{"compound": "EuCu2Si2", "space_group": "I4/mmm", "system": "at 8 GPa", "method": "GGA-PBEsol", "cell parameter a [Å]": 3.928, "length of lattice vector c [Å]": 9.676, "mass per unit volume [g/cm^3]": 7.455, "mean nearest-neighbor separation [Å]": 2.462, "shortest Cu–neighbor distance in the first coordination shell [Å]": 2.334, "longest Cu–neighbour distance in the first coordination sphere [Å]": 2.334, "lab value": "EuCu2Si2 (ThCr2Si2 type, I4/mmm) at ambient pressure: a = 4.055, c = 9.918 Å (powder, 300 K, X-ray diffraction)"}